Simulation summary

Compound & System & Method & Shortest Ru(adsorbate)–Ru(surface) bond length [Å] & d(C_ads–Ru_surf), shortest [Å] & d(O_ads–Ru_surf), shortest [Å] & Longest Ru-C bond length in the adsorbate [Å] & Maximum C-C bond length within the adsorbate [Å] & Longest C-O bond length in the adsorbate [Å] \\
\hline
Ru(cod)(CO)2 adsorbed on Ru(0001) & cod: 1,5-cyclooctadiene & rev-vdW-DF2 & 2.62 & 2.10 & 2.15 & 2.28 & 1.54 & 1.27 \\